First-principles data

- amorphous InGaO_x (In/Ga = 2/1), In atom (bonded to 5 O; to 6 O without the defect; 2.60 Å from the defect) at an O vacancy (charge 0; the missing O was bonded to 4 In; nearest metals In at 1.6 Å, In at 2.2 Å, In at 2.2 Å, In at 2.6 Å and In at 3.6 Å): LAK on r2SCAN geometries (remark: such values missed their lab check, which had only other elements; a learned potential made the glass) ¹¹⁵In nuclear quadrupole coupling constant (C_Q) -251 MHz
- amorphous 2:3:1 indium-gallium-zinc oxide, O atom (neighbours Ga at 1.87 Å (which has 5 O), Ga at 1.92 Å (4 O), Zn at 2.05 Å (5 O); 2.42 Å from the defect) at an O vacancy holding one H (charge -1; as H on metal; the missing O was bonded to 1 In, 2 Ga and 1 Zn; nearest metals Zn at 1.6 Å, Ga at 2.0 Å, Ga at 2.1 Å, In at 2.5 Å and Ga at 2.9 Å): r2SCAN ΔSCF (remark: not checked against measurements; a learned potential made the glass; it may ionize in a larger cell; metals trap two of the electrons, and in HSE06 such forms are almost never as stable as charge +1; without the cell's charged background, about 0.2 eV higher per unit of positive charge) O 1s BE shift vs. mean O BE of the defect-free film -0.11 eV
- reaction HCl* → Cl* + H* on Si-terminated IrSi(011) (axes b < a < c) precovered with 5.1 OH per nm², surface cell area 1.57 nm²: harmonic transition-state theory on optB88-vdW//rev-vdW-DF2 (remark: the same calculation in rev-vdW-DF2 missed its lab check on clean surfaces' barriers; any barrier to entering the layer is left out) log10 γ (reaction probability per gas-phase collision with the surface, no blocking by the layer, 300 °C) -0.1
- SiO2 on Si0.75Ge0.25(110) pseudomorphic to Si, Si dangling bond (backed by three Si, a centre of the Pb family) near the interface, 0.7 Å into the Si0.75Ge0.25 from interface 2, total charge -1, reaction: Si-H + H in a bond of the channel → bare Si + H2: HSE06 (remark: one path at one site in one model; the bonds that change differ from those named; a higher saddle may be missing; a lower spin state wasn't relaxed; this method missed its lab check) energy barrier from the initial state to the transition state 1.01 eV, Ea,rev 1.15 eV
- HfO2 (hafnium oxide), struck Hf lattice atom, monoclinic baddeleyite, a < b < c, β = 99°, bonded to 7 O, 192-atom supercell at 0 K, recoil about 3° off a bond axis, pointing towards that neighbour, 3° from pointing at a bonded neighbour, 112° from the c axis, impact parameter 0.2 Å to the O atom 2.0 Å ahead: r2SCAN molecular dynamics greatest distance of the primary recoil atom from its original site for an initial kinetic energy of 42.8 eV 2.77 angstrom, greatest distance of the primary recoil atom from its original site for an initial kinetic energy of 46.9 eV 2.99 angstrom, greatest distance of the primary recoil atom from its original site for an initial kinetic energy of 51.4 eV 3.32 angstrom
- amorphous AlOF, ligand transfer F* + Al(C2H5)3 → C2H5* + AlF(C2H5)2, which hands C2H5 to a top Al atom (originally bonded to 4 F and 2 O), 1.39 nm² surface cell: rev-vdW-DF2//r2SCAN+rVV10 (remark: not checked against measurements; one site of one small amorphous model; the starting site has a lower form) energy of the most stable bound configuration located relative to reactants at infinite separation -2.01 eV, reaction energy from the strongest-bound state located to the separated products 1.79 eV
- wurtzite ZnO [P63mc], Ce on Zn's site, charge +2, no free-carrier scattering, averaged over directions: r2SCAN + T-matrix and Boltzmann transport (remark: this method missed its lab check on dopants that give free carriers; the defect's scattering is probably a little low) defect concentration for a 10% reduction in lattice thermal conductivity at 300 K 4.5e+18 cm^-3, defect concentration for a 50% reduction in lattice thermal conductivity at 300 K 8.3e+19 cm^-3
- Hf_i in amorphous Ru50Ti50, starting positions at the largest voids, after relaxation, mean over sites: r2SCAN (remark: this method missed its lab check; a learned potential made the glass; single hops understate the barrier to diffusion) smallest single-jump activation barrier 1.30 eV
- Cu(111) surface, no adsorbates or surface termination groups, reaction TaCl5 → TaCl4* + Cl* (dissociative adsorption), 0.88 nm² surface cell: transition-state theory on rev-vdW-DF2//r2SCAN+rVV10 (remark: r2SCAN+rVV10 missed its lab check on barriers) log10 k (s⁻¹) for barrier crossing from the adsorbed state, 100 °C 9.4, log10 k (s⁻¹) for barrier crossing from the adsorbed state, 200 °C 10.0, log10 k (s⁻¹) for barrier crossing from the adsorbed state, 300 °C 10.4, log10 k (s⁻¹) for barrier crossing from the adsorbed state, 400 °C 10.7
- (CH3)2NNH2 adsorbed on Ir(111) precovered with 2.9 PF3 per nm², 1.03 nm² cell: rev-vdW-DF2 shortest N–Ir bond length between adsorbate and surface 2.15 angstrom, d_max(C-N) within the adsorbate 1.49 angstrom, N-N bond length of the adsorbed species 1.50 angstrom
- splitting of the silicon model compound SiH(SiH3)F-SiH3 at the Si-Si bond by the NH2O⁻ anion in water, associative pathway, 3 additional explicit waters, etchant concentration 1 mol/L: ωB97M-V/SMD//B3LYP-D4 (remark: this method missed its lab check; the change with temperature is unreliable) effective activation Gibbs energy at 80 °C (maximum rise above the lowest preceding minimum, reactants included) 53.4 kJ mol⁻¹, log10 of the Eyring rate constant per bond (s⁻¹) at 80 °C and 1 M etchant 5.0
- Si diffusion along the coincidence interface of Mo(001) with TiN(001), domain-matched at 8:9 surface unit cells, 45° twist, TiN carrying strains of -0.7% and -0.7%: RPBE (remark: the same calculation in r2SCAN missed its lab check; an idealized interface) segregation energy from the Mo lattice interior, most stable bulk site as reference (negative = stable segregation) -1.73 eV